DFT results

1. Cu(111) with adsorbed WCl5 and no other surface species or termination layer, associative (non-dissociative) adsorption at 1.14 nm⁻²: vdW-DF2 shortest bond from adsorbate W to surface Cu 2.82 Å